Sr2Ag6AlGa3 [P-6m2, hexagonal] / r²SCAN / volume per atom: 21 Å³/atom
Pb2Se3S [Pm, monoclinic] / PET-OMat-S (machine-learned potential) / formation energy: -0.3 eV per atom